When the reaction TiBr4(g) + 2 SiHCl3(g) + 2 H2(g) → TiSi(s) + SiCl4(g) + 4 HBr(g) + 2 HCl(g) is calculated with RPBE//rev-vdW-DF2 (remark: this method missed its lab check, putting depositions too far uphill), the ΔE_elec of reaction is 4.80 eV, the free energy of reaction, ΔG_r, at 200 °C and a partial pressure of 1 bar for each gas is 3.53 eV, the free energy of reaction, ΔG_r, at 300 °C and a partial pressure of 1 bar for each gas is 3.28 eV and the free energy of reaction, ΔG_r, at 400 °C and a partial pressure of 1 bar for each gas is 3.04 eV.
When the reaction Ru(acac)2(CO)2(g) + 3 HCHO(g) → Ru(s) + 3 C2H2(g) + 9 CO(g) + 7 H2(g) (acac: acetylacetonate) is calculated with rev-vdW-DF2 (remark: this method missed its lab check, putting depositions too far uphill), the ΔE_elec of reaction is 16.85 eV, the free energy of reaction, ΔG_r, at 200 °C and a partial pressure of 1 bar for each gas is 4.54 eV, the free energy of reaction, ΔG_r, at 300 °C and a partial pressure of 1 bar for each gas is 2.40 eV and the free energy of reaction, ΔG_r, at 400 °C and a partial pressure of 1 bar for each gas is 0.26 eV.
We ran RPBE//rev-vdW-DF2 on the reaction NbCl5(g) + 11/2 SiHCl3(g) + H2(g) → NbSi2(s) + 7/2 SiCl4(g) + 15/2 HCl(g) (remark: this method missed its lab check, putting depositions too far uphill) and found that its ΔE_elec of reaction is 3.84 eV, its free energy of reaction, ΔG_r, at 200 °C and a partial pressure of 1 bar for each gas is 1.93 eV, its free energy of reaction, ΔG_r, at 300 °C and a partial pressure of 1 bar for each gas is 1.55 eV and its free energy of reaction, ΔG_r, at 400 °C and a partial pressure of 1 bar for each gas is 1.17 eV.
We ran RPBE//rev-vdW-DF2 on the reaction 7 CoSi(s) + Co(iPr-dad)2(g) → 4 Co2Si(s) + Si3N4(s) + 8 C(s) + 8 CH4(g) (iPr-dad: 1,4-diisopropyl-1,4-diazabutadiene) (remark: this method missed its lab check, putting depositions too far uphill) and found that its ΔE_elec of reaction is -9.34 eV, its free energy of reaction, ΔG_r, at 200 °C and a partial pressure of 1 bar for each gas is -14.06 eV, its free energy of reaction, ΔG_r, at 300 °C and a partial pressure of 1 bar for each gas is -14.90 eV and its free energy of reaction, ΔG_r, at 400 °C and a partial pressure of 1 bar for each gas is -15.73 eV.
We ran rev-vdW-DF2 on the reaction W(C6H6)2(g) + 5 SiH2I2(g) → WSi2(s) + 3 SiI2(g) + 6 C2H2(g) + 3 H2(g) + 4 HI(g) (remark: this method missed its lab check, putting depositions too far uphill) and found that its ΔE_elec of reaction is 16.84 eV, its free energy of reaction, ΔG_r, at 200 °C and a partial pressure of 1 bar for each gas is 8.71 eV, its free energy of reaction, ΔG_r, at 300 °C and a partial pressure of 1 bar for each gas is 7.21 eV and its free energy of reaction, ΔG_r, at 400 °C and a partial pressure of 1 bar for each gas is 5.69 eV.
We ran optB88-vdW//rev-vdW-DF2 on the reaction Mo((CH3)3CN)2(N(CH3)2)2(g) + 6 (CH3)3CNH2(g) → Mo(s) + 12 CH3CH2CH3(g) + 5 N2(g) (remark: this method missed its lab check, putting depositions too far uphill) and found that its ΔE_elec of reaction is -1.96 eV, its free energy of reaction, ΔG_r, at 200 °C and a partial pressure of 1 bar for each gas is -10.10 eV, its free energy of reaction, ΔG_r, at 300 °C and a partial pressure of 1 bar for each gas is -11.63 eV and its free energy of reaction, ΔG_r, at 400 °C and a partial pressure of 1 bar for each gas is -13.13 eV.
When the reaction 2 Rh(acac)(CO)2(g) + 5 Al(CH3)3(g) → Rh2Al5(s) + 2 CH3CCC(CH3)O(g) + 13/2 C2H2(g) + 6 CO(g) + 17 H2(g) (acac: acetylacetonate) is calculated with optB88-vdW//rev-vdW-DF2 (remark: this method missed its lab check, putting depositions too far uphill), the ΔE_elec of reaction is 26.20 eV, the free energy of reaction, ΔG_r, at 200 °C and a partial pressure of 1 bar for each gas is 8.13 eV, the free energy of reaction, ΔG_r, at 300 °C and a partial pressure of 1 bar for each gas is 5.12 eV and the free energy of reaction, ΔG_r, at 400 °C and a partial pressure of 1 bar for each gas is 2.08 eV.
When the reaction RhCl(PF3)2(g) + O2(g) → Rh(s) + 2 POF3(g) + 1/2 Cl2(g) is calculated with r2SCAN+rVV10//rev-vdW-DF2 (remark: this method missed its lab check, putting depositions too far uphill), the ΔE_elec of reaction is -4.94 eV, the free energy of reaction, ΔG_r, at 200 °C and a partial pressure of 1 bar for each gas is -5.03 eV, the free energy of reaction, ΔG_r, at 300 °C and a partial pressure of 1 bar for each gas is -5.05 eV and the free energy of reaction, ΔG_r, at 400 °C and a partial pressure of 1 bar for each gas is -5.06 eV.